Q: What does DFT-HSE06 give for Ba3Si2As4 in #15?
A: The valence band complexity factor Nv*K* from HSE06 is 2.4, the minimum effective mass of holes over all directions at the HSE06 level is 0.99 m₀, the largest eigenvalue of the HSE06 hole effective mass tensor is 2.19 m₀, the smallest HSE06 direct gap between the top two valence bands near the band edge is 0.09 eV, the assured Nv*K* for holes (HSE06) is 1.7 and the assured HSE06 hole DOS effective mass is 1.96 m₀.

Q: What does DFT-r2SCAN give for Zr2N in P-3m1?
A: The volume per atom is 16.4 Å³/atom.

Task: estimate the DFT-r2SCAN result for a neutral selenium monovacancy in CuInGeSe4 in #82.
Answer: vacancy-induced change in total magnetic moment 0.00 μ_B

Task: estimate the r²SCAN+U result for MnGe(BO3)2 in #148.
Answer: bulk modulus B 168 GPa

Q: What does band alignment in G0W0 (on r²SCAN's bands) give for the Ba5Ta4O15 (0001) surface in #164?
A: The ionisation potential of the most stable crystal face from one-shot GW is 6.22 eV and the electron affinity χ of the lowest-energy surface from G_0W_0 is 1.15 eV.

Q: What does BEEF-vdW give for Ag4Zn3Al2 in #2?
A: The volume per atom is 16.8 Å³/atom.

Task: estimate the r²SCAN+rVV10 result for Ag16RhSn7Se16S8 in #6.
Answer: bulk modulus B 44 GPa

Task: estimate the r²SCANh result for LaAsTe in #62.
Answer: computed smallest valence-to-conduction band separation at the same k-point 0.59 eV, computed energy gap including spin-orbit interaction 0.51 eV, ρ 6.56 g/cm3 and formation energy ΔEcp relative to the most competing phases -43 meV/atom